r2SCAN+rVV10 predicts that Mn3 O10 Re2 in R-3m has a mean atomic volume of 16 Å3/atom.